DFT results

Crystal & System & Theory & Remark & Additional s electron count in the atom's sphere compared with its defect-free value \\
\hline
amorphous ternary oxide containing indium and gallium in a mole ratio of 2 to 1 & In atom (with a share of the trapped electrons; neighbours O at 2.15, 2.16, 2.21, 2.29 and 2.50 Å; nearest metal In at 3.01 Å; 2.0 Å from the defect) at an O vacancy (charge 0; the missing O was bonded to 3 In and 1 Ga; nearest metals In at 2.0 Å, In at 2.1 Å, In at 2.1 Å, Ga at 2.3 Å and Ga at 4.0 Å) & DFT (r2SCAN) & a learned potential made the glass; it may ionize in a larger cell & 0.10 \\